[OFR2] Zr4CN (No. 22): D(E) averaged from about 0.4 eV below to about 0.4 eV above EF = 0.566 states/eV per atom
[DFT-PBEsol] Ni3GeSi2 (P21/m), neutral Ge-on-Ni antisite (next to 2 Ge, 4 Ni and 4 Si), 24-atom cell: D(E) averaged from about 0.4 eV below to about 0.4 eV above EF = 0.376 states/eV per atom
[DFT (LDA)] WVS4 (No. 164), Se on the S site (site 1 of 4), 1 in 24: D(E) averaged from about 0.4 eV below to about 0.4 eV above EF = 0.346 states/eV per atom, spin polarization P close to the Fermi level = -9.46 %, total magnetic moment per cell = 3.661 μ_B, largest local magnetic moment (spin contribution) = 0.554 μ_B
[AM05] In8N3As5 (No. 119), neutral As vacancy defect (site 1 of 2), 32-atom cell: D(E) averaged from about 0.4 eV below to about 0.4 eV above EF = 0.191 states/eV per atom
[AM05] ScCu2Al3 (No. 191), neutral antisite Sc on the Cu sublattice, 36-atom cell: D(E) averaged from about 0.4 eV below to about 0.4 eV above EF = 0.414 states/eV per atom
[HSE12s] Sr3RhN3 (No. 176): D(E) averaged from about 0.4 eV below to about 0.4 eV above EF = 0.130 states/eV per atom
[DFT-PBEsol] BaSrCa2Cu (No. 10): D(E) averaged from about 0.4 eV below to about 0.4 eV above EF = 1.030 states/eV per atom
[SOGGA] Fe4Pt4Ni5 (No. 87): D(E) averaged from about 0.4 eV below to about 0.4 eV above EF = 0.910 states/eV per atom, spin polarization P close to the Fermi level = -52.44 %, largest local magnetic moment (spin contribution) = 2.962 μ_B
[r2SCAN+SOC] HfAu2Al (No. 225): D(E) averaged from about 0.4 eV below to about 0.4 eV above EF = 0.272 states/eV per atom
[r2SCAN+SOC] ScRhPt2 (No. 123), neutral antisite Pt on the Sc sublattice, 32-atom cell: D(E) averaged from about 0.4 eV below to about 0.4 eV above EF = 0.791 states/eV per atom
[SOGGA] Mg5Zn4Al4 (No. 2), neutral antisite Zn on the Mg sublattice (4-fold site), 26-atom cell: D(E) averaged from about 0.4 eV below to about 0.4 eV above EF = 0.391 states/eV per atom
[DFT-PBEsol] Cu8O7 (I-4m2) (remark: doubtful: it relaxed to a cell whose proportions differ from the given one's by over 8%): D(E) averaged from about 0.4 eV below to about 0.4 eV above EF = 0.608 states/eV per atom, spin polarization P close to the Fermi level = -2.72 %, largest local magnetic moment (spin contribution) = 0.246 μ_B
[DFT (r2SCAN)] BaCuBiAs (No. 129), neutral Ba vacancy defect, 32-atom cell: D(E) averaged from about 0.4 eV below to about 0.4 eV above EF = 0.540 states/eV per atom
[WC] Ti3Pd4 (R-3): D(E) averaged from about 0.4 eV below to about 0.4 eV above EF = 1.115 states/eV per atom
[GAM] ScTiIrCo (No. 216), neutral antisite Sc on the Ir sublattice, 32-atom cell: D(E) averaged from about 0.4 eV below to about 0.4 eV above EF = 0.713 states/eV per atom, spin polarization P close to the Fermi level = 23.23 %, total magnetic moment per cell = 6.895 μ_B, largest local magnetic moment (spin contribution) = 1.291 μ_B
[DFT-PBEsol] TaW3MoN5 (No. 156), Cl on the N site (site 1 of 5), 1 in 20: D(E) averaged from about 0.4 eV below to about 0.4 eV above EF = 0.453 states/eV per atom